reduced-density amorphous InGaZnO4 (ρ = 5.24 g cm⁻³), O atom (neighbours Ga at 1.85 Å (which has 4 O), Zn at 1.98 Å (4 O), In at 2.17 Å (6 O)), quenched, defect-free, sample ID 8 | LAK ΔSCF on r²SCAN geometries (remark: not checked against measurements; a learned potential made the glass) | oxygen 1s core-level binding energy minus its mean value in the film without defects: -0.43 eV